| compound | symmetry | case | functional | remark | result | experiment |
|---|---|---|---|---|---|---|
| L12 MnNi3 | Pm-3m | -2% uniaxial strain along [001] | HISS | doubtful: the run may have ended in a false, metastable or unconverged electronic or spin state | net magnetic moment 1.5 μB/atom | unstrained MnNi3 (Cu3Au(L1_2) type, ordered, Pm-3m): saturation moment per atom = 1.1 μB (extrapolated to 0 K, highest reported value) |
| tetragonal PtTa | #123 | - | PET-OMat-S (machine-learned potential) | - | shear modulus (Hill average) 121.9 GPa; Young's modulus (Hill average) 311.7 GPa; elastic constant C11 473.3 GPa; elastic constant C12 81.65 GPa; elastic constant C13 137.6 GPa; elastic constant C33 453.2 GPa | - |
| rhombohedral CrTa4 | #166 | in the V4Cr lattice | r2SCAN meta-GGA | without LO-TO splitting | highest zone-center phonon frequency 344 cm-1 | - |
| trigonal ordered PbS0.25Se0.25Te0.5 | #156 | in the Hg4SSeTe2 lattice | r2SCAN meta-GGA | - | lowest optical phonon at the zone centre (negative if imaginary) -39.45 cm⁻¹ | - |